Computed values

| compound | space group | case | method | remark | mean electron effective mass [electron masses] |
|---|---|---|---|---|---|
| IBr3 | P-1 | - | vdW-DF-cx | - | 0.51 |
| Cd3Zn2S2Te3 | Imm2, #44 | - | BEEF-vdW | - | 0.07 |
| C4Br2F6Te | C2/c, #15 | - | SG4 | doubtful | 3.74 |
| Rb2LaBiS4 | P2/m, #10 | - | MS2 | - | 0.43 |
| Rb4KH5 | R-3m, #166 | - | r²SCAN | doubtful | 0.50 |
| YbBiO4 | I41/amd, #141 | - | mBJ | - | 0.37 |
| Sc3In2N5 | Immm, #71 | - | BLYP | - | 0.32 |
| HP1-SiS2 | - | -2.4% strain applied along the [001] axis | HSE06+D3 | - | 0.64 |